Simulation summary

compound; symmetry; method; interband ε2 at 0.5 eV; interband ε2 at 0.75 eV; interband ε2 at 1 eV; interband ε2 at 1.25 eV; interband ε2 at 1.5 eV; interband ε2 at 2 eV
MgNi2Ir; Cmmm; r2SCAN; 105; 54; 36; 33; 24; 18